{"formula": "Sc2Ir12Ge7", "sg": "P-6", "xc": "r²SCAN", "volume per atom [Å3/atom]": 15.5}
{"formula": "TaNi", "sg": "Cmcm", "case": "(110) facet, no spin", "xc": "r²SCAN", "work function Φ [eV]": 3.71}
{"formula": "La2Pt6Al", "sg": "P-3m1", "case": "(0001) facet", "xc": "r²SCAN", "remark": "on (0001), next to La and Pt", "E_ads(dissociated H2S, adjacent fragments, r2SCAN) [eV]": -0.65}
{"formula": "ZnBeGe2N4", "sg": "I-4", "xc": "MS2", "volume per atom [Å3/atom]": 10.2}
{"formula": "Tl2PbMo2O8", "sg": "R-3m", "xc": "r²SCAN+rVV10", "calculated density [g/cm^3]": 6.99, "ΔE vs. competing phases [meV atom⁻¹]": 27, "cohesive energy per atom [eV/atom]": 5.06}
{"formula": "AgBiI4", "sg": "Imma", "case": "V(Bi)^{0}, Bi-rich", "xc": "r²SCAN", "ΔEf [eV]": 1.70}
{"formula": "Zr2Ni6Cu", "sg": "C2/m", "case": "(100) facet, no spin", "xc": "r²SCAN", "E_surf [J m-2]": 2.30}
{"formula": "thortveitite-type Mn2V2O7", "xc": "r²SCAN+U", "Li insertion capacity [mAh/g]": 159}